DFT results

GGA-PBEsol run on NbSSe, freestanding sheet (remark: doubtful) finished: work function φ = 5.87 eV
GGA-PBE run on CuGaSeTe, freestanding sheet (remark: doubtful) finished: work function φ = 5.25 eV